Calculated properties

r2SCAN+rVV10 run on Si(001)-(2×1) with all other surface sites capped by H, reaction Ge2H6(g) → GeH3* + GeH3* (dissociative adsorption) at neighbouring atoms of two dimers in one row (bare Ge and bare Ge), periodic surface cell, 2.36 nm² finished: newly formed Ge–Ge bond length in the product (shorter of two) = 2.41 angstrom, length of the longer of the two new Ge–Ge bonds in the product = 2.42 angstrom
r2SCAN+rVV10 run on clean Ge(111)-(2×2) adatom reconstruction, reaction Ge2H6(g) → GeH3* + GeH3* (dissociative adsorption; GeH3 goes to the Ge adatom and GeH3 to the Ge rest atom) at an adatom and the nearest rest atom (bare Ge and bare Ge), periodic surface cell, 1.66 nm² finished: newly formed Ge–Ge bond length in the product (shorter of two) = 2.42 angstrom, length of the longer of the two new Ge–Ge bonds in the product = 2.44 angstrom